* tetragonal Al4 As2 N1 P1 (P-42m), ε_biax = -1% in the (001) plane: DFT-r2SCAN (remark: without LO-TO splitting) highest zone-center phonon 514 cm⁻¹
* rhombohedral ordered HgS0.2Se0.2Te0.6 (R3m): SevenNet-l3i5 (machine-learned potential) lowest optical phonon at the zone centre (negative if imaginary) 13.37 cm⁻¹
* cubic In2 Y1 Zr1 (Fm-3m): TM formation energy -0.37 eV per atom
* 1T-MnSe2: LAK density of states within about 0.2 eV of the Fermi level 0.259 states/eV per atom, mean Fermi velocity 4.308 10⁵ m/s, spin polarisation near the Fermi level 83.68 %, largest spin moment on one atom 3.479 μB; vs measured: MnSe2 (cubic, Pa-3): ordered moment 5 μB (for Mn, 4.2 K)
* tetragonal Ag1 Bi1 Br8 Cr2 (I422): EV93 (remark: not the ground state) calculated band gap 0.92 eV
* orthorhombic Ba3 S4 Sn1 (Pmm2), P = 8 GPa: DFT-r2SCAN static dielectric constant 15.2
* rhombohedral As1 Bi1 Lu2 (R-3m), ε_biax = +1.2% in the (0001) plane: DFT-r2SCAN (remark: without LO-TO splitting) highest zone-center phonon 162 cm⁻¹
* orthorhombic Ta1 Ti1 W4 (Cmm2): EAM (force field) shear modulus (Hill average) 103.9 GPa, Young's modulus (Hill average) 271.2 GPa, Poisson's ratio (Hill average) 0.306, longitudinal speed of sound in a polycrystal 4.783 km/s, transverse speed of sound in a polycrystal 2.529 km/s, elastic Debye temperature 331.1 K
* cubic O6 Os1 Rb2 Sr1 (Fm-3m): DD-r²SCANH calculated smallest direct gap 3.032 eV
* monoclinic Al2 Cu1 Ni1 (Cm): SevenNet-0 (machine-learned potential) shear modulus (Hill average) 31.32 GPa, Young's modulus (Hill average) 87.25 GPa, Poisson's ratio (Hill average) 0.393, longitudinal speed of sound in a polycrystal 5.576 km/s, transverse speed of sound in a polycrystal 2.342 km/s, elastic Debye temperature 337.0 K
* CdHgZn2O4 (R3m): DFT-PBEsol volume 14.0 Å³ per atom
* monoclinic ordered Ba2AgAs0.5P0.5 (P2/m): DFT-HSE06 calculated band gap 1.12 eV